First-principles data

r²SCAN+rVV10 gives the band of the rock of CH3 bonded to Si (mixed with the antisymmetric Si-C stretch of CH3 bonded to Si; the 3rd highest in wavenumber of 3 such; 3 modes per cell) at the reacting site after the step O-H* + SiMe3(NMe2) → O-SiMe3* + HNMe2 on Si(100)-(2×1), with one OH and one H on each dimer, and every OH on the same side of the row (1.2 nm² cell) (remark: not checked against measurements; this method's intensities are noisy on Si and Ge, and weak ones by twofold or more; the product may have lower forms) an IR intensity per cell with the field normal to the surface of 0.7 km/mol.
rev-vdW-DF2 gives the band of the bend of OH bonded to Hf (mixed with the Hf-O stretch of OH bonded to Hf; bend of OH bonded to Hf and Si; one mode per cell) at the reacting site after the step Hf-O-H* + SiCl4 → Hf-O-SiCl3* + HCl (earlier: HfCl4 binds at O-H and loses Cl as HCl, then H2O replaces the grafted group's Cl with OH, releasing HCl (three times)) on Q³ α-cristobalite SiO2(101) surface (4.9 SiOH nm⁻²) (1.6 nm² cell) (remark: not checked against measurements; the product may have lower forms; less sure, as it couples to atoms that were held) an IR intensity per cell with the field normal to the surface of 7.7 km/mol.